Sn₃TaO₈ (Immm, No. 71), wavelength: 633, thickness: 10 by r²SCAN => CIE 1976 colour parameter b* -11, C*_ab 11, solar absorptance α_s (flat surface) 83 %, daylight transmittance at a film thickness of 10 nm 96 %, ⟨σ_abs⟩/V over the 400–700 nm band for a small sphere in H₂O 3.0 μm² per μm³, ⟨σ_abs⟩/V over the 700–1350 nm band for a small sphere in H₂O 10.0 μm² per μm³
SnBi₂Sb₂ (P3m1, No. 156), wavelength: 633, thickness: 10 by r²SCAN+rVV10 => CIE 1976 colour parameter b* 0.0, C*_ab 0.0, solar absorptance α_s (flat surface) 14 %, daylight transmittance at a film thickness of 10 nm 16 %, width of the hyperbolic energy window 0.00 eV, reflectivity difference ΔR between polarisations at λ = 633 nm 2 points
Re₆RuOs (P-6m2, No. 187), wavelength: 633, thickness: 10 by r²SCAN => CIE 1976 colour parameter b* -1, C*_ab 1, solar absorptance α_s (flat surface) 36 %, daylight transmittance at a film thickness of 10 nm 19 %, width of the hyperbolic energy window 0.00 eV, reflectivity difference ΔR between polarisations at λ = 633 nm 9 points
Hf₁₉N₁₈ (R-3, No. 148), wavelength: 633, thickness: 10 by r²SCAN => CIE 1976 colour parameter b* 9, C*_ab 9, solar absorptance α_s (flat surface) 22 %, daylight transmittance at a film thickness of 10 nm 42 %, width of the hyperbolic energy window 0.00 eV, reflectivity difference ΔR between polarisations at λ = 633 nm 0 points
Sr₃Ca₂ZrIr (P4/nmm, No. 129), wavelength: 633, thickness: 10 by GGA-PBEsol => CIE 1976 colour parameter b* 18, C*_ab 18, solar absorptance α_s (flat surface) 42 %, daylight transmittance at a film thickness of 10 nm 53 %, width of the hyperbolic energy window 0.00 eV, reflectivity difference ΔR between polarisations at λ = 633 nm 7 points
rock-salt TaC, wavelength: 633, thickness: 10 by r²SCAN => CIE 1976 colour parameter b* 29, C*_ab 29, solar absorptance α_s (flat surface) 30 %, daylight transmittance at a film thickness of 10 nm 46 %, width of the hyperbolic energy window 0.00 eV, reflectivity difference ΔR between polarisations at λ = 633 nm 0 points
La₄Al₃I₆ (P-31m, No. 162), wavelength: 555, thickness: 200 by r²SCAN => CIE 1976 colour parameter b* 4, C*_ab 10, solar absorptance α_s (flat surface) 73 %, daylight transmittance at a film thickness of 200 nm 1 %, width of the hyperbolic energy window 0.04 eV, reflectivity difference ΔR between polarisations at λ = 555 nm 4 points
TaAs (P-6m2, No. 187), wavelength: 1240, thickness: 10 by r²SCAN+rVV10 => CIE 1976 colour parameter b* 4, C*_ab 4, solar absorptance α_s (flat surface) 51 %, daylight transmittance at a film thickness of 10 nm 21 %, width of the hyperbolic energy window 0.00 eV, reflectivity difference ΔR between polarisations at λ = 1240 nm 2 points
Mg₃Hf₂N₄ (R-3m, No. 166), wavelength: 633, thickness: 10 by GGA-PBEsol => CIE 1976 colour parameter b* -16, C*_ab 17, solar absorptance α_s (flat surface) 65 %, daylight transmittance at a film thickness of 10 nm 75 %, width of the hyperbolic energy window 0.00 eV, reflectivity difference ΔR between polarisations at λ = 633 nm 14 points
V₂GeC MAX phase, wavelength: 1000, thickness: 10 by r²SCAN => CIE 1976 colour parameter b* 6, C*_ab 8, solar absorptance α_s (flat surface) 44 %, daylight transmittance at a film thickness of 10 nm 29 %, width of the hyperbolic energy window 0.00 eV, reflectivity difference ΔR between polarisations at λ = 1000 nm 1 points